DFT results

La$_{2}$CoRuSi$_{2}$ (space group P-4m2) by r2SCAN meta-GGA => V$_{zz}$ at the Si nucleus -0.89 ×10²¹ V/m², η$_{Q}$(Si) 0.11